## B27 iron monoboride(001) slab, 7.9 Å slab
GGA-PBEsol results
density of electronic states g(E) within roughly 0.2 eV on either side of the Fermi level: 0.666 states/eV per atom
spin polarisation near the Fermi level: -43.13 %
highest spin moment of any atom: 1.852 Bohr magnetons